Simulation summary

YBiCr2O8 (F222)
functional: DFT-HSE06
electronic permittivity: 4.95
refractive index: 2.23
birefringence: 0.396
reflectance below the gap: 0.144
electronic polarisability: 22.2 Å³ per formula unit